1. quartz-type GeO₂, point defect Sᵢ, in the lowest form on its migration path: hybrid DFT (HSE06) (remark: a rival form or path lies close; not checked against measurements) relaxation volume (charge state +2, electron reservoir at the VBM) 16.0 Å3, relaxation volume of the defect with charge +2, electron chemical potential at the CBM 34.0 Å3
2. the aqueous equilibrium [CoBr(H2O)5]⁺ + Br⁻ ⇌ [CoBr2(H2O)4] + H2O: r²SCAN-D4/SMD//B3LYP-D4 with 12 explicit outer waters (remark: the same calculation in ωB97M-V/SMD missed its lab check; the method's mean absolute error on like measurements is 2.9 log units) common logarithm of the equilibrium binding constant at 25 °C -3.1